When Fm-3m TiN(100) on F-43m GaSb(100) is calculated with r2SCAN+rVV10 (remark: this method failed a lab check: work of separation), the work of interfacial separation is 1.09 J/m^2.
We ran r2SCAN+rVV10 on bilayer ZrGeTe4 and found that its interlayer normal stiffness is 40.7 GPa/nm, its shear stiffness is 23.8 GPa/nm and its vertical separation Δz from the lower layer's top atom to the upper layer's bottom atom is 0.617 angstrom.
We ran r2SCAN+rVV10 on an YCu5 (10-10)/NaErS2 (0001) junction and found that its shortest film–substrate distance is 2.53 angstrom and its interface dipole barrier is 2.33 eV.
When a La2O2Te (101)/Ba4As2O (101) junction is calculated with r2SCAN+rVV10, the work of interfacial separation is 1.04 J/m^2, the shortest film–substrate distance is 2.23 angstrom and the interface dipole barrier is 0.0988 eV.
When a film of InGaP2 (100) [zincblende (110)] on CaZrO3 (001) is calculated with r2SCAN+rVV10 with HSE06 band edges, the valence band step from the substrate to the film is 2.97 eV and the conduction band step from the substrate to the film is -0.882 eV.
We ran r2SCAN+rVV10 on 1L-ZrNBr/1L-MoSe2 and found that its interlayer binding energy is 15.0 meV Å⁻², its vdW gap width is 3.55 angstrom and its interfacial dipole step ΔV is -0.0717 eV.
When Cmcm ZrSi2(010) on Fm-3m HfC(100) is calculated with r2SCAN+rVV10, the work of interfacial separation is 2.36 J/m^2, the shortest film–substrate distance is 1.89 angstrom and the work function difference (film minus the substrate) is 0.328 eV.
When a MgBr2 (0001)/GaP (111)A junction, fit 2 is calculated with r2SCAN+rVV10, the work of interfacial separation is 0.270 J/m^2, the shortest film–substrate distance is 3.25 angstrom and the interface dipole barrier is -0.522 eV.